First-principles data

According to DFT (PBEsol), Al at the Σ5 (001) twist grain boundary in fcc Ir (1.35 solute atoms per nm²) (remark: the same calculation in r2SCAN missed its lab check) has a lowest segregation energy E$_{seg}$,min with respect to the most stable solute site in bulk Ir (negative if bound) of -0.25 eV.